Simulation summary

(10-11) ruthenium grain boundary with oxygen atoms occupying interstices 1 and 2; r2SCAN (on a learned potential's structure, coarse mesh); segregation energy per point defect: -1.85 eV; specific grain-boundary energy: -3.89 J/m²
Σ5(210) GB in Mo with S substituted at the compressed site; PET-MAD (a learned potential, grain ang: 10.5, relaxed ang: 7.5); segregation energy per point defect: -2.04 eV; specific grain-boundary energy: 0.48 J/m²; volume expansion per unit boundary area: 0.874 Å
Ru (21-30) GB structure 2 with C_i at site 1; r2SCAN (on a learned potential's structure, coarse mesh, cutoff ev: 650); segregation energy per point defect: -1.28 eV